First-principles data

a-InGaZnO4 obtained at a quenching rate of 270 K ps⁻¹, In atom (bonded to 6 O at 2.14 to 2.24 Å), pristine, quenched model 3 by HSE06 on r2SCAN geometries (remark: such values missed their lab check, which had only other elements; a learned potential made the glass) => quadrupole coupling C_Q of ¹¹⁵In -87 MHz
amorphous In-Ga-Zn-O (In:Ga:Zn = 1:1:2), In atom (bonded to 6 O at 2.04 to 2.30 Å), pristine, quenched model 2 by r2SCAN with semicore states (remark: such values missed their lab check, which had only other elements; a learned potential made the glass) => quadrupole coupling C_Q of ¹¹⁵In -326 MHz
amorphous In-Ga-Zn-O (In:Ga:Zn = 4:2:3), In atom (bonded to 6 O; 2.65 Å from the defect) at an O vacancy (charge +2; the missing O was bonded to 2 In, 1 Ga and 1 Zn; nearest metals Zn at 2.0 Å, In at 2.2 Å, Ga at 2.3 Å, In at 2.6 Å and Zn at 3.1 Å) by HSE06 on r2SCAN geometries (remark: such values missed their lab check, which had only other elements; a learned potential made the glass) => quadrupole coupling C_Q of ¹¹⁵In 144 MHz
amorphous In-Ga-Zn-O (In:Ga:Zn = 5:1:6), In atom (bonded to 6 O; 2.85 Å from the defect) at interstitial H (charge -1; as a hydroxyl; nearest metals In at 2.6 Å, Zn at 2.6 Å, In at 2.7 Å, Zn at 2.7 Å and In at 2.8 Å) by HSE06 on r2SCAN geometries (remark: such values missed their lab check, which had only other elements; a learned potential made the glass; the structure isn't a minimum in HSE06; it may ionize in a larger cell; metals trap two of the electrons, and in HSE06 such forms are almost never as stable as charge +1) => quadrupole coupling C_Q of ¹¹⁵In -199 MHz
amorphous In-Ga-Zn-O (In:Ga:Zn = 2:1:2), In atom (bonded to 5 O; 3.29 Å from the defect) at interstitial H (charge +1; as a hydroxyl; nearest metals Ga at 2.3 Å, Zn at 2.4 Å, Ga at 2.5 Å, Ga at 2.9 Å and In at 3.3 Å) by LAK on r2SCAN geometries (remark: such values missed their lab check, which had only other elements; a learned potential made the glass; includes a lasting rearrangement of the glass) => quadrupole coupling C_Q of ¹¹⁵In 184 MHz
amorphous In-Ga-Zn-O (In:Ga:Zn = 2:1:1), In atom (bonded to 6 O; 2.89 Å from the defect) at interstitial H (charge -1; as a hydroxyl; nearest metals Ga at 2.5 Å, Ga at 2.6 Å, In at 2.7 Å, In at 2.7 Å and In at 2.8 Å) by r²SCAN (remark: such values missed their lab check, which had only other elements; a learned potential made the glass; metals trap two of the electrons, and in HSE06 such forms are almost never as stable as charge +1; includes a lasting rearrangement of the glass) => quadrupole coupling C_Q of ¹¹⁵In 206 MHz, field-gradient asymmetry η 0.87
amorphous In-Ga-Zn-O (In:Ga:Zn = 4:1:1), In atom (bonded to 6 O at 2.12 to 2.33 Å), pristine, quenched model 3 by LAK on r2SCAN geometries (remark: such values missed their lab check, which had only other elements; a learned potential made the glass) => quadrupole coupling C_Q of ¹¹⁵In 116 MHz
amorphous In-Ga-Zn-O (In:Ga:Zn = 5:1:3), In atom (bonded to 6 O; 3.76 Å from the defect) at interstitial H (charge -1; as H on metal; nearest metals Zn at 1.7 Å, In at 2.0 Å, In at 3.0 Å, Zn at 3.1 Å and In at 3.5 Å) by LAK on r2SCAN geometries (remark: such values missed their lab check, which had only other elements; a learned potential made the glass; usually not the lowest form at this charge) => quadrupole coupling C_Q of ¹¹⁵In 217 MHz
amorphous In-Ga-Zn-O (In:Ga:Zn = 3:1:1), In atom (bonded to 5 O; 3.98 Å from the defect) at an O vacancy holding two H (charge +2; as one H on metal and a hydroxyl; the missing O was bonded to 3 In; nearest metals In at 1.8 Å, In at 2.5 Å, In at 2.7 Å, Zn at 3.3 Å and In at 3.5 Å) by HSE06 on r2SCAN geometries (remark: such values missed their lab check, which had only other elements; a learned potential made the glass) => quadrupole coupling C_Q of ¹¹⁵In -238 MHz
amorphous In-Ga-Zn-O (In:Ga:Zn = 1:4:1), In atom (with a share of the trapped electrons; neighbours O at 2.11, 2.23, 2.27 and 2.46 Å; nearest metal Ga at 2.66 Å; 4.24 Å from the defect) at interstitial H (charge -1; as a hydroxyl; nearest metals Ga at 2.4 Å, Ga at 2.5 Å, Ga at 2.9 Å, In at 3.1 Å and Ga at 3.3 Å) by HSE06 on r2SCAN geometries (remark: such values missed their lab check, which had only other elements; a learned potential made the glass; metals trap two of the electrons, and in HSE06 such forms are almost never as stable as charge +1) => quadrupole coupling C_Q of ¹¹⁵In -459 MHz, field-gradient asymmetry η 0.17
amorphous In-Ga-Zn oxide (In:Ga:Zn = 2:2:1), In atom (bonded to 5 O at 2.11 to 2.25 Å), defect-free, quenched sample 6 by HSE06 on r2SCAN geometries (remark: such values missed their lab check, which had only other elements; a learned potential made the glass) => quadrupole coupling C_Q of ¹¹⁵In -180 MHz
amorphous In-Ga-Zn-O (In:Ga:Zn = 3:2:1), In atom (bonded to 5 O at 2.10 to 2.24 Å), pristine, quenched model 2 by LAK on r2SCAN geometries (remark: such values missed their lab check, which had only other elements; a learned potential made the glass) => quadrupole coupling C_Q of ¹¹⁵In 227 MHz
amorphous oxide of In and Ga in the atomic ratio 1:1, In atom (bonded to 5 O; 3.58 Å from the defect) at an O vacancy (charge 0; the missing O was bonded to 3 Ga; nearest metals Ga at 1.5 Å, Ga at 1.7 Å, Ga at 2.5 Å, In at 3.0 Å and Ga at 3.3 Å) by HSE06 on r2SCAN geometries (remark: such values missed their lab check, which had only other elements; a learned potential made the glass) => quadrupole coupling C_Q of ¹¹⁵In 73 MHz
amorphous In2O3, In atom (with a share of the trapped electrons; neighbours O at 2.09, 2.14, 2.14 and 2.28 Å; nearest metal In at 3.08 Å; 1.81 Å from the defect) at an O vacancy holding one H (charge -1; as H on metal; the missing O was bonded to 3 In; nearest metals In at 1.8 Å, In at 1.9 Å, In at 2.2 Å, In at 3.5 Å and In at 3.5 Å) by HSE06 on r2SCAN geometries (remark: such values missed their lab check, which had only other elements; a learned potential made the glass; it may ionize in a larger cell; metals trap two of the electrons, and in HSE06 such forms are almost never as stable as charge +1) => quadrupole coupling C_Q of ¹¹⁵In -224 MHz, field-gradient asymmetry η 0.80
amorphous In-Ga-Zn-O (In:Ga:Zn = 10:1:1), In atom (bonded to 5 O; to 6 O without the defect; 3.40 Å from the defect) at interstitial H (charge -1; as a hydroxyl; nearest metals In at 2.6 Å, In at 2.6 Å, In at 2.6 Å, In at 2.7 Å and In at 3.4 Å) by r²SCAN (remark: such values missed their lab check, which had only other elements; a learned potential made the glass; it may ionize in a larger cell; metals trap two of the electrons, and in HSE06 such forms are almost never as stable as charge +1) => quadrupole coupling C_Q of ¹¹⁵In -142 MHz, field-gradient asymmetry η 0.42
amorphous oxide of In and Ga in the atomic ratio 3:1, In atom (bonded to 6 O; 3.54 Å from the defect) at an O vacancy (charge 0; the missing O was bonded to 1 In and 2 Ga; nearest metals Ga at 2.0 Å, In at 2.0 Å, Ga at 2.7 Å, Ga at 3.2 Å and In at 3.5 Å) by HSE06 on r2SCAN geometries (remark: such values missed their lab check, which had only other elements; a learned potential made the glass) => quadrupole coupling C_Q of ¹¹⁵In 198 MHz